Simulation summary

## copper metasilicate (CuSiO3) [Pmma]
TASK results
remark: not the ground state
magnetic moment: 0.2 μB/atom

## titanium zinc carbide (Ti6Zn2C) [P-62m]
MACE-MPA-0 (machine-learned potential) results
formation energy: -0.2 eV/atom

## ordered CdS0.2Se0.6Te0.2 [I4mm]
DFT (PBEsol) results
density of states within about 0.2 eV of the Fermi level: 0.210 states/eV per atom

## Au2Ag3 intermetallic [R-3m]
HSE12s results
theoretical band gap: 0.0 eV

## manganese zinc cobalt selenide (MnZnCo2Se4) [P-42m]
MACE-MPA-0 (machine-learned potential) results
remark: doubtful: it relaxed to a cell whose proportions differ from the given one's by over 8%
formation energy: -0.3 eV/atom

## NbCu intermetallic [P4/mmm]
DFT (PBEsol) results
formation energy: 0.1 eV/atom

## tantalum niobium titanium carbide (TaNbTi2C3) [R3m]
r2SCAN meta-GGA results
density: 8.053 g/cm³
mean distance to the nearest neighbour: 2.137 Å
lattice constant a: 3.110 Å
lattice constant c: 29.96 Å
mean distance from the Ti site to its first shell of neighbours: 2.157 Å

## titanium bismuth telluride (TiBiTe2) [P-6m2]
PBEsol+DMFT results
largest lasting moment of a d shell in the paramagnet: 0.406 μB
largest instantaneous moment of a d shell: 1.659 μB
mass enhancement of the quasiparticles: 1.318

## potassium calcium bismuth arsenide (K2Ca2BiAs) [P4mm], -0.75% biaxial strain parallel to (001)
DFT (PBEsol) results
energy relative to the unstrained cell: 0.432 meV/atom
mean in-plane stress, positive in tension: -0.257 GPa

## ordered In0.5Ga0.5BP2 [Amm2]
HSE06 hybrid DFT results
remark: without LO-TO splitting
highest zone-center phonon: 685 cm-1

## Hg3STeSe [Cc]
r2SCAN+D3(BJ)-ATM results
formation energy: -0.2 eV/atom

## ordered Ga1.5Al0.5NP [Cmm2]
DFT-LDA results
volume: 15 Å³/atom

## CaSc2Au3 [P4/mmm]
DFT (PBEsol) results
resistivity times mean free path, ρλ (in the basal plane): 9.987 10⁻¹⁶ Ω m²
resistivity times mean free path, ρλ (along c): 21.28 10⁻¹⁶ Ω m²
Poisson's ratio (Hill average): 0.341
longitudinal speed of sound in a polycrystal: 3.651 km/s
transverse speed of sound in a polycrystal: 1.795 km/s
elastic Debye temperature: 220.4 K

## TaIrPtZn intermetallic [I-4m2]
r2SCAN-L results
density of states within about 0.4 eV of the Fermi level: 0.363 states/eV per atom

## Cs2KPdCl5F [Cm]
DFT (PBEsol) results
bulk modulus: 20 GPa

## Ga4AlBP6 [P3m1]
DFT (PBEsol) results
bulk modulus: 92 GPa

## Ba2Au intermetallic [P-3m1]
vdW-DF2 results
remark: without LO-TO splitting
highest zone-center phonon: 79 cm-1

## Ga4N2PAs [Pm]
HSE06 hybrid DFT results
theoretical band gap: 0.0 eV

## ordered CuIn0.5Al0.5O2 [P2/m]
r2SCAN meta-GGA results
volume: 12 Å³/atom

## Cl3F [Cmc2_1], at 6 GPa
PET-OMAD-S+D3(BJ) (machine-learned potential) results
lowest optical phonon at the zone centre (negative if imaginary): -29.63 cm⁻¹

## ordered Ba0.2Ca0.8O [C2/m]
SevenNet-0 (machine-learned potential) results
formation energy: -2.8 eV/atom

## Zr2CO [R3m], in the unit cell of Ti2CO
HSE06 hybrid DFT results
theoretical band gap: 0.0 eV

## HfTe [P-6m2], at 4 GPa
rev-vdW-DF2 results
density of states within about 0.2 eV of the Fermi level: 0.120 states/eV per atom

## RhPdCuAl intermetallic [F-43m], +2% biaxial strain parallel to (111)
HSE06 hybrid DFT results
theoretical band gap: 0.0 eV